Computed values

| compound | case | functional | remark | core-level O 1s binding-energy shift (relative to the same atom without the defect) [eV] | initial-state part of the O 1s shift (relative to the same atom without the defect) [eV] | final-state (screening) part of the O 1s shift (relative to the same atom without the defect) [eV] |
|---|---|---|---|---|---|---|
| amorphous Al2O3 on the (-201) surface of β-Ga2O3 | O atom (bonded to 3 Al at 1.80 to 1.88 Å; 2.5 Å from the defect's centre; 1.9 Å into the amorphous Al2O3 from the interface) at an O vacancy (charge 0; 1.0 Å into the amorphous Al2O3 from the interface) in a stack | PBEsol ΔSCF on HSE06 geometries | atoms' shifts narrowly missed their lab check; one small model of the interface; the glass has partly ordered | 0.07 | 0.33 | -0.26 |